First-principles data

Calculations on the reaction O-H* + Si2Cl6 → O-Si(SiCl3)Cl2* + HCl (first ligand exchange; SiCl3 = trichlorosilyl) on dried amorphous SiO2, with strained, exposed Si and 1.4 free OH per nm² (in-plane supercell area of 1.45 nm²) with HSE06-D3(BJ)//r2SCAN+rVV10 with a ωB97M-V cluster correction (remark: r2SCAN+rVV10 missed its lab check on barriers; one patch of a glass that a learned potential made) yield an E(TS) − E(separated reactants) of 0.03 eV and a reverse energy barrier from the product state before desorption of 0.75 eV.